DFT results

BLa2Pd4Rh2 (space group P4/mmm, no. 123), neutral Rh vacancy, 36-atom cell, μ_i = μ_i(pure element) | r²SCAN (remark: doubtful) | formation energy 1.54 eV
N6TaZr5 (space group Pm, no. 6), S atom occupying a N lattice site (next to 1 Ta and 5 Zr), 1 in every 12 substituted | r²SCAN+D3(BJ) | density of states within about 0.4 eV of the Fermi level 0.335 states/eV per atom
CaIn2Pt4Y (11-20) (space group P-6m2, no. 187), 9.1 Å slab | HSE | density of states within about 0.2 eV of the Fermi level 0.360 states/eV per atom
AuCoSn4, (10-10)-cut slab, approximately 8 Å thick, {211} in cubic notation, with bismuth replacing the outermost tin | HSE (remark: doubtful: a label or description may not fit the structure that was computed) | density of states within about 0.2 eV of the Fermi level 0.358 states/eV per atom
CaMn2NP, (100)-cut slab, ca. 7 Å thick, in the ordered crystal's own setting, outermost Mn sites occupied by Zn | HSE12s (remark: doubtful: this k-mesh is coarse for a metal) | work function 4.00 eV
Ni4Pt4Cu (space group I4/mmm) | EAM (force field) | volume 12.4 Å³ per atom
K2MgSnTe4 (space group I-42m, no. 121) | SOGGA | volume 32.3 Å³ per atom
MgPt2 (space group I4_1/amd, no. 141), Pb atom occupying a Mg lattice site, 1 in every 8 substituted | r²SCAN+rVV10 (remark: doubtful) | substitution energy 1.79 eV
NiSnZr4 (space group P4/mcc, no. 124), Pb atom occupying a Sn lattice site, 1 in every 4 substituted | GGA-PBEsol | substitution energy 0.93 eV
C5GeSi4 (space group C2, no. 5), Ga atom occupying a Ge lattice site, 1 in every 4 substituted | r²SCAN | lattice constant a 9.950 Å | lattice constant b 4.444 Å | lattice constant c 7.043 Å | mean distance from the doped site to its 2 nearest neighbours 2.033 Å | change in volume per atom -0.048 %
BiPb2Pd10Sb (space group I4/mmm, no. 139) | GGA-PBEsol | density of states within about 0.4 eV of the Fermi level 0.377 states/eV per atom | energy of mixing from Pd5PbSb and Pd5PbBi in the P4/mmm structure 6.200 meV/atom
C2PSbSc4 (space group P-6m2, no. 187), Bi atom occupying a Sb lattice site, 1 in every 4 substituted | HSE (remark: doubtful: it includes the strain energy of another functional's geometry) | substitution energy 0.21 eV
NiO6SrTe (11-20) (space group P312, no. 149), 5.0 Å slab | SCAN+rVV10 | magnetic moment 0.22 μB per atom
A15 AuZr3, Pd atom occupying an Au lattice site, 1 in every 8 substituted | GGA-PBEsol | substitution energy 0.33 eV
Cu7Zn2 (10-10) (space group P-62m, no. 189), 18.0 Å slab | r²SCAN | work function 4.76 eV
Al5IrNi3Pt (110) (space group P4mm, no. 99), 8.2 Å slab | r²SCAN | work function 4.88 eV
chalcopyrite CuGaS2 (space group I-42d), Na substituting for Ga, 1 in 8 | GGA-PBEsol | substitution energy 1.18 eV
Hf3TiS2Se6 (space group P3m1), Bi substituting for Se (site 4 of 6), 1 in 18 | rVV10 | substitution energy 2.67 eV
CrO2Sn (space group P6_3/mmc, no. 194), Pb atom occupying a Sn lattice site, 1 in every 8 substituted | LDA | density of states within about 0.4 eV of the Fermi level 0.257 states/eV per atom | spin polarisation near the Fermi level 55.09 % | net spin moment of the cell 23.63 μB | largest spin moment on one atom 2.824 μB
Co2IrPt (space group P4/nmm, no. 129), Ga atom occupying a Pt lattice site, 1 in every 8 substituted | r²SCAN | lattice constant a 3.747 Å | lattice constant c 7.429 Å | mean distance from the doped site to its 12 nearest neighbours 2.712 Å | change in volume per atom -0.182 %
Sr2MgIn2 (space group P4/mbm) | PET-OMat-S (machine-learned potential) | shear modulus (Hill average) 10.69 GPa | Young's modulus (Hill average) 28.23 GPa | elastic constant C11 32.47 GPa | elastic constant C12 23.16 GPa | elastic constant C13 21.00 GPa | elastic constant C33 41.15 GPa
Ga2LaNi4Zr (space group P-6m2, no. 187) | GGA-PBEsol | density of states within about 0.4 eV of the Fermi level 0.694 states/eV per atom | shear modulus (Hill average) 38.97 GPa | Young's modulus (Hill average) 105.3 GPa | elastic constant C11 201.5 GPa | elastic constant C12 113.0 GPa | elastic constant C13 78.19 GPa
Cs2Cd2AsBi (space group P4mm), Al substituting for Cd, 1 in 8 | r²SCAN+rVV10+SOC | substitution energy 0.42 eV
hexagonal diamond silicon (10-11), 4.4 Å slab, dangling bonds saturated with H | GGA-PBEsol | electron affinity 3.41 eV
Na2TlAs (space group P21/m), (010) surface, 9.1 Å film | r²SCAN+D4 | surface energy 0.47 J/m²
InNi4Pd (space group F-43m, no. 216) | MACE-MPA-0 (machine-learned potential) | formation energy -0.07 eV per atom
Ir2Nb3Ti3 (space group R32, no. 155), neutral Ir-on-Ti antisite, 32-atom cell, μ_i = μ_i(pure element) | GGA-PBEsol | formation energy -0.13 eV
CrPd2Au6 (space group C2/m), (001) surface, 18.2 Å film | r²SCAN (remark: not the ground state) | mean distance to the nearest neighbour 2.807 Å | distance between the film's outermost nuclei 16.28 Å | shortest distance between two atoms 2.763 Å
CoGePd (space group P-62m, no. 189) | GGA-PBEsol (remark: not the ground state) | density of states within about 0.4 eV of the Fermi level 1.083 states/eV per atom | spin polarisation near the Fermi level -57.06 % | largest spin moment on one atom 1.009 μB
Se2TeZn3 (space group I-4m2, no. 119) | MACE-MPA-0 (machine-learned potential) | lowest optical phonon at the zone centre (negative if imaginary) 51.00 cm⁻¹
Cd2SeTe (space group I-42d, no. 122) | GLLB-SC | theoretical smallest direct gap 1.253 eV
Cd3Hg2S3Se2 (100) (space group C2, no. 5), 4.7 Å slab | LDA | electron affinity 3.98 eV